DFT results

formula, symmetry, theory, remark, mixing enthalpy with respect to P31m Be₅CdTe₆ and P31m Mg₅CdTe₆ [meV/atom]
Mg4BeCdTe6, Cm, HSE06, doubtful: it includes the strain energy of another functional's geometry, 16.01